Calculated properties

[PBE0-D3(BJ)] gaseous RuI (remark: spin-orbit coupling is treated only roughly): Ru-I distance (centre to ligand) = 2.565 Å, intrinsic atomic orbital charge on the central Ru = 0.42 e, Bader charge on the central Ru = 0.42 e
[PBE0-D3(BJ)] gaseous RuI4: Ru-I distance (centre to ligand) = 2.485 Å, intrinsic atomic orbital charge on the central Ru = 0.40 e, Bader charge on the central Ru = 0.50 e
[ωB97X-D3(BJ)] gaseous RuI2(CO), name: carbonyldiiodoruthenium: Ru-I distance (center to ligand) = 2.541 Å, Ru-C distance = 1.811 Å, C-Ru-I angle = 96 degrees, I-Ru-I angle = 168 degrees